Simulation summary

| compound | symmetry | functional | CBM effective mass [m_e] |
|---|---|---|---|
| orthorhombic ZnSiN2 | - | HSE06 with spin-orbit coupling where it matters, over all directions | 0.36 |
| CdGeN2 | Pna21 | DFT (r2SCAN) | 0.16 |